r²SCAN predicts that interstitial Cu at the Σ5 (310)[001] symmetric tilt grain boundary in rock-salt TiN (Γ = 1/0.57 atoms/nm²) (remark: not checked against measurements) has a segregation energy from an interstitial site in bulk TiN (negative if bound) (most stable site) of -5.65 eV.